Crystal; System; Functional; Remark; Lattice constant (fixed at the lone layer's) [Å]; Interlayer binding energy (per interface) [meV/Å²]; Electrostatic potential step (vacuum above minus below) [mV]; Out-of-plane 2D polarization (positive upward) [pC/m]
5-layer WS2 with AbA CaC AbA CaC AbA stacking; stacking notation starts at the bottom, capitals mark anions; optB86b-vdW; not checked against measurements; 3.168; 25.10; 0.0; 0.000
a 5-layer stack of MoS2 in AbA BcB AbA CaC AbA stacking; sites lettered from the bottom, anions in capitals; optB86b-vdW; not checked against measurements; 3.161; 25.23; 0.2; 0.002